Calculated properties

[r²SCAN] Fe2RuSc6 (Immm): magnetic moment per atom = 0.00 Bohr magnetons per atom
[r2SCAN+rVV10] K2Se4TbY (P2/m): average electron effective mass = 0.54 m₀